| compound | symmetry | system | theory | remark | result |
|---|---|---|---|---|---|
| bulk MgF2 | P42/mnm | etch reaction MgF2(s) + 2 NMe3(g) → MgF2(NMe3)2(g) | rev-vdW-DF2//r2SCAN+rVV10 | only r2SCAN+rVV10 has a lab check's verdict | ΔE_rxn per atom removed (overall reaction) 1.53 eV |
| diamond (C) | - | boron–aluminum defect pair (BC–AlC), charge +1, spin 1/2, about Cs symmetry, nucleus: C with 4 C at 1.50 to 1.56 Å, 1.5 Å from the atom with the most spin, mean of 2 alike | DD-PBE0 on HSE06 geometries | probably depends on the cell's size | carbon-13 contact hyperfine coupling -6.11 MHz; dipolar ¹³C hyperfine coupling constant T (A∥ = a_iso + 2T) 3.34 MHz; ∫(ρ↑ − ρ↓) dV over the atom's Voronoi cell 0.017 electrons |
| wurtzite Zn0.67Mg0.33O doped with In (8.33% of cation sites), charge-compensated by cation vacancies (4.17% of cation sites) | - | unstressed, one Zn26Mg16In4O48 SQS, +P to −P along the lowest unconstrained path located, 48 f.u. switched | HSE06 on r2SCAN+rVV10 geometries | not checked against measurements; the path passes a structure below both polar states; the saddle is unconfirmed | switching barrier Eb 6.0 meV per formula unit |
| rocksalt MgO | - | silver incorporated on the magnesium sublattice (AgMg), spin magnetic moments of 1 and 0 μB in charge states 0 and -1, respectively | DD-r2SCAN | such values missed their lab check | vertical emission energy for radiative capture of an electron by the defect in charge state 0 3.53 eV; E_abs for electron photoemission to the conduction band from q = -1 (vertical) 6.31 eV; vertical photoluminescence energy for hole capture at charge -1 2.31 eV; vertical valence-band-to-defect transition energy, initial charge 0 5.10 eV |
| beta-Si3N4 | - | vacancy–hafnium defect pair (VN–HfSi), charge -2, spin 1/2, on the N site with 3 Si at a mean 1.74 Å, about Cs symmetry, nucleus: Hf with 3 N at 2.06 to 2.07 Å, part of the defect and with the most spin | DD-PBE0 on HSE06 geometries | hardly checked against measurements for such a metal; the orbital term is left out, and may be large; the isotropic part lacks core polarization | isotropic hyperfine coupling constant of ¹⁷⁷Hf -8.45 MHz; dipolar ¹⁷⁷Hf hyperfine coupling constant T (A∥ = a_iso + 2T) 16.3 MHz |
| shorted ferroelectric capacitor whose IrO2(101) electrodes meet the P4mm PbZr0.5Ti0.5O3(001) film with their O planes | - | 11 cation planes thick, ending in (Zr,Ti)O2, ordered alloy, rutile IrO2 strained to fit the film, abrupt single-domain model, at the interface that the polarization points away from | r2SCAN+rVV10 | not checked against measurements; the electrode is strained by up to 5.9%; an electrode reconstructed; the film reconstructed here | d(outermost film cations–first electrode plane) 1.85 Å; buckling of the first electrode layer 0.26 Å; Q_Bader/A of the electrode's nearer half 0.41 e/nm²; mean Bader charge q_Bader of the film's outermost O -1.12 e; furthest extent of the film's oxygen beyond its last cation layer towards the electrode 1.17 Å |
| Zr diffusion along the Σ5 (310)[001] symmetric tilt grain boundary in fcc Cu | - | - | RPBE | the same calculation in r2SCAN missed its lab check; may depend on the cell's width | Zr interstitial(cy) migration barrier along [001] 1.73 eV |
| Ir | Fm-3m, No. 225 | randomly distributed substitutional Ti on Ir sites, 12.0 defects per 100 lattice sites | r2SCAN on PBEsol geometries | - | approximate percentage of the projected density of states at EF on Ir atoms 92 %; approximate percentage of the projected density of states at EF on Ti atoms 8 % |